First-principles data

Q: What does DFT-PBEsol give for the cubic TiMo3 (110) surface (space group Fm-3m, cubic) (8.8 Å film)?
A: The E_vac − E_F is 4.5 eV.

Task: estimate the HSEsol result for the monoclinic Au2Ag7Ga2 (010) surface (space group C2/m, monoclinic) (4.0 Å film).
Answer: E_vac − E_F 4.2 eV

Task: estimate the hybrid DFT (HSE06) result for the (100) surface of La4GaSb (space group C2/c) (12.3 Å film).
Answer: E_vac − E_F 2.6 eV

Q: What does mBEEF give for the (001) surface of Hf2BN (space group Cmcm) (9.5 Å film)?
A: The E_vac − E_F is 3.6 eV.